Calculated properties

Formula; Symmetry; System; experimental value; Method; Remark; Electron affinity χ [eV]
HgSe; -; (110) film, about 9 Å thick; -; r²SCAN; -; 4.68
orthorhombic Ga2NP(100) surface; Pmn2_1; thickness t = 3.5 Å; -; PBEsol; -; 3.06
GaAl4P5; R3m; (11-20) surface, 7.8 Å film; -; SCAN; -; 4.29
perovskite CaSnO3(001) surface; -; thickness t = 11.2 Å; -; LDA; -; 4.93
trigonal GaAlB2N4(11-20) surface; P3m1; thickness t = 5.7 Å; -; AM05; -; 2.87
monoclinic ZnTiMoO6(010) surface; Cm; thickness t = 3.7 Å; -; PBE; -; 4.52
Cd2I3Cl; R-3m; sheet, 2 layers; -; r2SCAN+D3(BJ); -; 4.09
Hf2TeSeS2; -; 2D form; -; r²SCAN; -; 4.91
In5GaSe6; -; 2D form; -; r²SCAN; doubtful; 4.42
PbSe; -; 2D form; -; HSE06@PBE; -; 2.97
hexagonal Zn2SSe(10-10) surface; P6_3mc; thickness t = 3.4 Å; -; PBE+D3; -; 3.56
CdCl2-type MgCl2; -; 2D form, 2-layer-thick film; -; PBE+D3; -; 2.38
orthorhombic Ta2O5(010) surface; Pmmn; thickness t = 19.5 Å; Ta2O5 (phase not stated): electron affinity 3.2 eV; rev-vdW-DF2; -; 4.75
rhombohedral perovskite LaGaO3(11-20) surface; -; thickness t = 5.5 Å; -; revPBE+D3(BJ); -; 2.52
orthorhombic PbGePBr; Pmn2_1; 2D form, 2-layer-thick film; -; LDA; -; 4.95
ZrSSe; -; sheet; -; PBE; -; 5.16